Crystal & Symmetry & System & Functional & Longest distance from Co to its first shell of neighbours [Å] & Strain normal to the (001) plane [%] \\
\hline
Co2NiSn2S2 & C2/m & -0.75% biaxial strain in the (001) plane & GGA-PBE & 2.178 & 0.645 \\